DFT results

IrGa in C2/m by r2SCAN meta-GGA -> ε_2 at 3 eV excluding the intraband (Drude) term 12, ε_2 at 5 eV excluding the intraband (Drude) term 9.3